Calculated properties

| Compound | System | Functional | Remark | Single-atom (Einstein) wavenumber (stiffest axis, with all other atoms held, 80-site cell, one k-point) [cm-1] |
|---|---|---|---|---|
| monoclinic Ga2O3 | Zr(Ga)-O(i) associate, charge +1, at a 6-fold site of Ga and a 3-fold site of O, C1 symmetry, atom: the defect's O, with 1 O, 1 Ga and 1 Zr as neighbours | HSE06 at r²SCAN's lattice | the structure may be metastable in r2SCAN | 666 |